amorphous 1:3:6 indium-gallium-zinc oxide, Zn atom (with a share of the trapped electrons; neighbours O at 1.98 and 2.07 Å; H at 1.69 Å; nearest metal Ga at 2.58 Å; 1.67 Å from the defect) at an O vacancy with one H 2.9 Å away (charge -1; as H on metal; the missing O was bonded to 1 Ga and 3 Zn; the metals nearest to the vacant site are Zn at 1.7 Å, Ga at 1.7 Å, Zn at 1.7 Å, Zn at 2.6 Å and Zn at 2.9 Å) by r²SCAN ΔSCF (remark: not checked against measurements; a learned potential made the glass; metals trap two of the electrons, and in HSE06 such forms are almost never as stable as charge +1; without the cell's charged background, about 0.2 eV higher per unit of positive charge) -> Zn 2p core-level binding energy shift relative to the Zn average in the defect-free film 0.19 eV
amorphous GaZnO_x (Ga/Zn = 1/5), Zn atom (neighbours O at 1.87, 2.00 and 2.31 Å; H at 1.54 Å; nearest metal Ga at 2.82 Å; 1.54 Å from the defect) at interstitial H (charge -1; as H on metal; nearest metals Zn at 1.5 Å, Zn at 2.0 Å, Zn at 2.7 Å, Zn at 2.8 Å and Zn at 3.0 Å) by HSE06 ΔSCF on r²SCAN geometries (remark: not checked against measurements; a learned potential made the glass; usually not the lowest form at this charge; without the cell's charged background, about 0.2 eV higher per unit of positive charge) -> Zn 2p core-level binding energy shift relative to the Zn average in the defect-free film 0.17 eV